Computed values

| compound | symmetry | method | result |
|---|---|---|---|
| AgRhSnS4 | Imma, #74 | r2SCAN | Ag rms displacement from equilibrium along a, ⟨u_a²⟩^(1/2), at 298 K 0.121 Å; rms vibrational amplitude of Ag in the b direction at 298 K 0.114 Å; u_rms,∥c(Ag, 298 K) 0.118 Å; Rh rms displacement from equilibrium along a, ⟨u_a²⟩^(1/2), at 298 K 0.067 Å; rms vibrational amplitude of Rh in the b direction at 298 K 0.071 Å; u_rms,∥c(Rh, 298 K) 0.068 Å |
| WSe2 | P-6m2, #187 | HSE06 + spin-orbit coupling | carrier concentration n = p in the undoped material at 900 K 1.9e+16 cm⁻³ |
| Ag2ScAlTe4 | I-4, #82 | r²SCAN+rVV10 and r²SCAN | ν of the strongest IR band 298 1/cm; highest infrared intensity among the vibrational modes 531 km/mol; IR intensity summed over all modes 1669 km/mol; highest longitudinal-optic (LO) polar mode frequency 316 1/cm |
| HfNiSi | Pnma, #62 | HSE06 + spin-orbit coupling | a-axis Seebeck coefficient α_a (undoped, T = 300 K) 21 uV/K; a-axis Seebeck coefficient α_a (undoped, T = 600 K) 33 uV/K; a-axis Seebeck coefficient α_a (undoped, T = 900 K) 21 uV/K; Seebeck coefficient along b at zero doping and T = 300 K -40 uV/K; Seebeck coefficient along b at zero doping and T = 600 K -40 uV/K; Seebeck coefficient along b at zero doping and T = 900 K -29 uV/K |